rev-vdW-DF2//r²SCAN+rVV10 gives Zr(NEtMe)4 adsorbed on amorphous SiO2 with 4.1 Si-CH3 per nm² (intact molecule, surface coverage 0.69 nm^-2) (remark: not checked against measurements; one small patch, and a learned potential made the glass) an adsorbate binding energy E<sub>b</sub> (more negative = stronger binding) of -0.79 eV.
HSE06 predicts that Tc at an interstitial site in Si (charge 0, spin 1/2, about D2d symmetry, nucleus: Si with 4 Si at 2.33 to 2.36 Å, 4.78 Å from the atom with the most spin, mean of 4 alike) (remark: sensitive to the k-mesh; the isotropic part lacks core polarization) has an isotropic ²⁹Si hyperfine parameter A<sub>iso</sub> of 6.36 MHz and a ²⁹Si dipolar hyperfine coupling T (A∥ = a<sub>iso</sub> + 2T) of 0.22 MHz.
r²SCAN + spin-orbit coupling + a Boltzmann size-effect model predicts that Ca<sub>2</sub>Pd<sub>3</sub>Ge (R-3m, No. 166) (Fuchs–Sondheimer p = 0, no grain-boundary scattering, averaged over orientations) (remark: not checked against measurements; its bulk resistivity comes from a calculation that missed its lab check) has an electrical resistivity at T = 295 K for a square cross-section interconnect line with 5 nm width of 61.7 uOhm cm, an electrical resistivity at T = 295 K for a square cross-section interconnect line with 10 nm width of 38.3 uOhm cm, an electrical resistivity at T = 295 K for a square cross-section interconnect line with 20 nm width of 26.4 uOhm cm and an electrical resistivity at T = 295 K for a square cross-section interconnect line with 50 nm width of 19.2 uOhm cm.
ωB97M-V/C-PCM//B3LYP-D4 gives Si–Br bond cleavage by F⁻ in SiH<sub>2</sub>(SiH<sub>3</sub>)–Br (a cluster model of halogen-etched silicon) in aqueous solution (3 added explicit waters, c(etchant) = 1 mol/L, along the associative path) (remark: this method missed its lab check; no saddle was found, so a constrained structure stands in for it) an activation free energy from the separated reactants to the first transition state (Si–F bond formation) at 25 °C of 35.1 kJ/mol and a Gibbs energy of the Si–Br cleavage transition state (TS2) at 25 °C measured from the reactants at infinite separation of -41.9 kJ/mol.
B3LYP-D4/C-PCM gives the aqueous cleavage of the Sn-O bond of Sn(OH)3-OGa(OH)2(H2O) (a cluster model of an oxide of In, Ga, Zn or Sn, such as IGZO or ITO) by water (3 further explicit waters, in pure water, hydrolysis) (remark: this method missed its lab check; the metal has fewer neighbors than in many solids, so may react far more easily than its film; the metal may hold too few waters; ωB97M-V's barriers on metals are below measured ones; forms with a further bridge, which can be much lower, were left out) a ΔG(lower → upper point) at T = 25 °C using the barrier-determining pair from ωB97M-V of 38.3 kJ/mol.
scalar-relativistic MP2 gives the La + Tl system (two neutral atoms in free space) (lowest electronic state found, relative to the separated-atom limit) (remark: not checked against measurements; lacks spin-orbit coupling, which matters here) an interaction potential at an internuclear distance of 1.2 Å of 157.7 eV, an interaction potential at an internuclear distance of 1.3 Å of 105.9 eV, an interaction potential at an internuclear distance of 1.4 Å of 72.39 eV, an interaction potential at an internuclear distance of 1.5 Å of 49.94 eV, an interaction potential at an internuclear distance of 1.6 Å of 34.54 eV and an interaction potential at an internuclear distance of 1.8 Å of 16.24 eV.
transition-state theory on ωB97M-V//PBE0-D3(BJ) predicts that the gas-phase reaction BCl2(NEtMe) → BHCl2 + MeN=CHMe (remark: not checked against measurements) has a log10 of the HPL rate constant k∞ in s⁻¹ at 200 °C of -14.0, a log10 of the HPL rate constant k∞ in s⁻¹ at 300 °C of -9.2 and a log10 of the HPL rate constant k∞ in s⁻¹ at 400 °C of -5.8.
HISS gives H interstitial in amorphous In-Ga-Zn-O (In:Ga:Zn = 5:1:6) (remark: a learned potential made the glass; not checked against measurements) a SD over sites of the lowest one-hop proton transfer barrier to another O, charge state +1 of 0.29 eV.
ωB97X-D3(BJ) gives gaseous SiCl2 (name: silicon dichloride) a Hirshfeld atomic charge of Si of 0.27 e and a Hirshfeld charge on each Cl atom of -0.14 e.
harmonic transition-state theory on optB88-vdW//rev-vdW-DF2 gives the reaction Ti(cyclo[CCHCHCHCH])* → Ti* + cyclo[CCHCHCHCH]* on Si-terminated C49-TiSi2(021) (axes a < c < b) (remark: the same calculation in rev-vdW-DF2 missed its lab check on barriers) a log₁₀ of the forward rate constant k<sub>f</sub> (s⁻¹) at 200 °C of -10.2, a log₁₀ of the forward rate constant k<sub>f</sub> (s⁻¹) at 300 °C of -6.1, a log₁₀ of the forward rate constant k<sub>f</sub> (s⁻¹) at 400 °C of -3.2 and a log10 of the reverse reaction rate per site in s⁻¹ at unit coverages and 300 °C of 6.2.
HSE06-D3(BJ)//r²SCAN+rVV10 gives the ligand transfer F* + SiHCl(CH3)2 → Cl* + SiHF(CH3)2, which hands Cl to a top Mg atom (originally bonded to 5 F) on (110) MgF<sub>2</sub> surface (1.58 nm² supercell) (remark: r2SCAN+rVV10 missed its lab check on barriers) a barrier height measured from the adsorbed state of 0.89 eV, a relative energy of the transition state, with the separated reactants as zero of -0.18 eV and a barrier for the reverse step, starting from the adsorbed products of 0.47 eV.
PBEsol gives Si_Al in the TaN(001)/a-Al<sub>2</sub>O<sub>3</sub>/TaN(001) stack with 4.8 excess O per nm² (z = 2.9 Å from the electrode's outer plane, interface 1, 4 O coordination, 8.0×10¹³ cm⁻²) (remark: one site in one model; includes a wider rearrangement of the stack; not checked against measurements) a formation energy at the electrode's Fermi level (against Si and fcc Al) of 1.35 eV.
r²SCAN-D4//ωB97X-D3(BJ) gives the gas-phase dissociative electron attachment e⁻ + Hf(EtCp)(NMe2) → Hf(EtCp)⁻ + NMe2 (remark: not checked against measurements; a ground state's spin is unsure) a thermochemical onset at 0 K of 3.21 eV.
r²SCAN+rVV10 on rescaled PBEsol geometries predicts that the Sn solute atom at the (111) surface of Cu (Fm-3m, No. 225) (unreconstructed vicinal (557), step type: A (close-packed, square microfacet), terrace width: 12.4 Å, coverage: 1 Sn/7.6 Å of step) (remark: not checked against measurements; sensitive to the k-mesh) has an energy gain on moving from the preferred terrace site to the preferred step site (positive if more stable at the step) of 0.20 eV, a change in step energy per unit length on moving Sn from the terrace to the step of -26 meV/Å, a base-10 logarithm of the occupation of the most favourable step site relative to the most favourable terrace site (dilute Boltzmann approximation, 25 °C) of 3.4, a base-10 logarithm of the occupation of the most favourable step site relative to the most favourable terrace site (dilute Boltzmann approximation, 200 °C) of 2.1 and a base-10 logarithm of the occupation of the most favourable step site relative to the most favourable terrace site (dilute Boltzmann approximation, 400 °C) of 1.5.
HSE06 predicts that a Ta atom occupying an In lattice site in InAs (Δμ<sub>i</sub> = 0 for all elements, relative to the elemental phases) (remark: a hybrid suits this metal reservoir poorly; not checked against measurements) has an energy of defect formation with the Fermi level at the gap centre of 1.37 eV, a lowest-formation-energy charge state at midgap of 2 e, a defect formation energy at the valence band maximum (q = +2) of 0.94 eV and a defect formation energy at the valence band maximum (q = +1) of 1.27 eV.
HSE06 + Boltzmann transport with a constant mean free path gives Li<sub>2</sub>Sb (P-62c, No. 190) (after r2SCAN structural relaxation) (remark: not checked against measurements; this method found a gap on its coarse mesh, which may be false) a three-axis-averaged transverse orbital Δρ/ρ(0) at Bℓ = 100 T nm (ℓ the mean free path) of 0.63 %, a three-axis-averaged transverse orbital Δρ/ρ(0) at Bℓ = 1000 T nm (ℓ the mean free path) of 31 %, a longitudinal orbital magnetoresistance Δρ/ρ at Bℓ = 100 T nm, averaged over three axes of 0.47 % and a longitudinal orbital magnetoresistance Δρ/ρ at Bℓ = 1000 T nm, averaged over three axes of 21 %.
r²SCAN + spin-orbit coupling gives fcc Pb (after r2SCAN structural relaxation) a ρ₀λ product (constant mean free path approximation) of 8.61 ×10⁻¹⁶ Ω m².
HISS predicts that interstitial H in amorphous In-Sn-Zn oxide (In:Sn:Zn = 3:1:2) (145-atom sample no. 1) (remark: a learned potential made the glass; not checked against measurements) has a (+1/-1) CTL below the CBM (minimum-energy site for each charge, hydridic H only at -1) of -0.83 eV and an E<sub>c</sub> − E(+1/-1), lowest-energy site for each charge state of -0.32 eV.
LAK + Boltzmann transport with a constant mean free path predicts that Pt<sub>5</sub>AlP (P4/mmm, No. 123) (after r2SCAN structural relaxation) (remark: the same calculation in r2SCAN missed its lab check; a component's sign depends on the scattering that is assumed) has an ordinary low-field Hall coefficient R<sub>H</sub> for B ∥ a at 295 K (negative for electrons) of -0.699 ×10⁻¹⁰ m³/C, a normal Hall coefficient at 295 K in a weak magnetic field parallel to c (negative for n-type conduction) of 24.8 ×10⁻¹⁰ m³/C and an orientationally averaged weak-field ordinary Hall coefficient at 295 K of 7.80 ×10⁻¹⁰ m³/C.
optB88-vdW//rev-vdW-DF2 gives the decomposition of adsorbed MoO<sub>2</sub>(HBr)(NH) to adsorbed MoO<sub>2</sub>(NH) and HBr over the Mo/N-terminated (001) surface of β-Mo<sub>2</sub>N (remark: the same calculation in rev-vdW-DF2 missed its lab check; only an estimate, as no saddle converged) an activation energy from the adsorbed reactant of 0.54 eV.
ωB97X-D3(BJ) predicts that gaseous MoCl3(PMe3)2⁻ (triplet, anion of: trichlorobis(trimethylphosphine)molybdenum) has a smallest molybdenum–chlorine internuclear separation (central atom to ligand) of 2.433 angstrom, a maximum Mo–Cl distance (central atom to ligand) of 2.452 angstrom, a smallest molybdenum–phosphorus internuclear separation (central atom to ligand) of 2.308 angstrom, a maximum Mo–P distance (central atom to ligand) of 2.373 angstrom, a narrowest Cl–Mo–Cl angle of 92 ° and a largest Cl–Mo–Cl bond angle of 171 °.
HSE06 predicts that C at an interstitial site in Pb<sub>2</sub>ZrTiO<sub>6</sub> (R3m, No. 160) (Δμ<sub>i</sub> = 0 for all elements, relative to the elemental phases) (remark: a lower state may be missing; not checked against measurements) has an energy of defect formation with the Fermi level at the gap centre of 1.73 eV, a lowest-formation-energy charge state at midgap of 4 e, a defect formation energy at the valence band maximum (q = +4) of -6.13 eV and a defect formation energy at the valence band maximum (q = -2) of 9.78 eV.
r²SCAN+rVV10 gives Hf(NEtMe)4 adsorbed on amorphous Si3N4 with 4.3 NH2 and 4.3 NH per nm² (intact molecule, surface coverage 0.43 nm^-2) (remark: partly dissociated, with a bond stretched by over 18%; one small patch, and a learned potential made the glass; the surface is metastable, as it has a lower form; a bond of the surface opens) a shortest Hf-N bond length between adsorbate and surface of 2.35 angstrom, a shortest N-Si bond length between adsorbate and surface of 1.85 angstrom, a largest adsorption-induced change in Hf-N bond length of 0.463 angstrom, a largest adsorption-induced change in C-N bond length of 0.041 angstrom and a largest adsorption-induced change in C-H bond length of -0.012 angstrom.
r²SCAN predicts that the [1-210]-tilt symmetric grain boundary on (10-14) in hcp-Ru (remark: this method missed its lab check) has a γ<sub>GB</sub> of 1.865 J/m2 and a ΔV/A of 0.28 angstrom.
optB88-vdW//rev-vdW-DF2 predicts that N2H4 adsorbed on Mo(110) precovered with 1.1 PhEt per nm² (1.75 nm² cell, PhEt: ethylbenzene) (remark: the same calculation in rev-vdW-DF2 missed its lab check on clean surfaces) has an adsorption energy ΔE<sub>ads</sub> (exothermic negative) of -1.53 eV.
HSE06 predicts that a Nb atom occupying a Hf lattice site in CdI2-type HfS<sub>2</sub> (remark: this method missed its lab check on levels) has a photoluminescence linewidth at 300 K for recombination of a valence-band hole with the defect in charge state 0 of 0.33 eV.
ωB97M-V//ωB97X-D3(BJ) gives the gas-phase dissociative ionization e⁻ + ZnMe(OH) → Zn(OH)⁺ + CH3 + 2 e⁻ (remark: not checked against measurements) a thermochemical onset at 0 K of 11.91 eV.
optB88-vdW//r²SCAN+rVV10 gives the reaction O-H* + Ru(tmm)(CO)3 → O-Ru(CO)3(tmm·H)* (Ru(tmm)(CO)3 = tricarbonyl(trimethylenemethane)ruthenium) at a full inhibitor layer of butanethiol (bound by BuSH + OH* → C4H9S* + H2O; 5.2 per nm²) on amorphous InGaZnO<sub>4</sub> with 6.9 OH/nm² (surface cell area 1.16 nm²) (remark: not checked against measurements; from a constrained structure, not a true saddle; one patch of a glass that a learned potential made; the slab has a lower form) a transition-state level, with the zero of energy at the separated reactants of 4.30 eV, a barrier height measured from the adsorbed state of 5.04 eV and a ΔE<sub>TS</sub> = E<sub>TS</sub>(with inhibitor) − E<sub>TS</sub>(without inhibitor), best site on each surface of 4.15 eV.
ωB97X-D3(BJ) gives gaseous ZnMe2(PMe3)⁺ (doublet, cation of: dimethyl(trimethylphosphine)zinc) a ZPE correction of 5.019 eV.
PBE0-D3(BJ)//ωB97X-D3(BJ) predicts that the gas-phase dissociative ionization e⁻ + MoCp2F → MoCpF + Cp⁺ + 2 e⁻ (remark: not checked against measurements) has a thermochemical onset at 0 K of 11.53 eV.
optB88-vdW//r²SCAN+rVV10 predicts that the reaction O-H* + HfCp(OMe)3 → O-Hf(OMe)3* + CpH (HfCp(OMe)3 = (cyclopentadienyl)trimethoxohafnium) on amorphous Ta<sub>2</sub>O<sub>5</sub> with 4.7 OH/nm² (surface cell area 1.27 nm²) (remark: not checked against measurements; one patch of a glass that a learned potential made; the slab has a lower form) has a reaction energy to the adsorbed products, relative to the separated reactants of -1.89 eV, a reaction energy from the separated reactants to the separated products of -1.39 eV and a desorption energy of the gaseous by-product of 0.51 eV.
r²SCAN-D4//ωB97X-D3(BJ) predicts that the gas-phase dissociation ZnMe(NSi2H6) → ZnMe + NSi2H6 (remark: not checked against measurements) has a BDE at 0 K of 3.87 eV.